First-principles data

PBEsol gives a single Fe adatom on Hf(0001) (remark: the same calculation in r2SCAN+rVV10 missed its lab check on metal adatoms; the adatom is metastable, as it's lower once it enters or rearranges the surface; functionals disagree on its spin) an adsorption energy relative to the free atom (negative = bound) of -4.894 eV.